Calculated properties

- adsorbate-free Mo(110), band of the rock of CH3 bonded to three Mo (the higher in wavenumber of 2 such; one mode per cell) at the reacting site after the step OMe* → O* + CH3* (earlier: OMe is adsorbed alone), 1.1 nm² per periodic cell: r2SCAN+rVV10 (remark: such values missed their lab check in r2SCAN+rVV10; the product may have lower forms) harmonic normal-mode frequency 662 cm^-1, harmonic frequency ω of the deuterated analog (D for H) 494 cm^-1
- amorphous SiO2 with 4.1 OH/nm², band of the bend of OH bonded to Si (mixed with the Si-O stretch of OH bonded to Si; motion of the slab's own bonds; the 3rd highest in wavenumber of 3 such; one mode per cell) at the reacting site before the step (O)2Hf(NEtMe)2* + H2O → (O)2Hf(NEtMe)(OH)* + HNEtMe (earlier: Hf(NEtMe)4 binds at O-H and loses NEtMe as HNEtMe, then the grafted group loses NEtMe as HNEtMe to another O-H), 1.5 nm² per periodic cell: r2SCAN+rVV10 (remark: such values missed their lab check in r2SCAN+rVV10; one small patch, and a learned potential made the glass; less sure, as it couples to atoms that were held) harmonic normal-mode frequency 860 cm^-1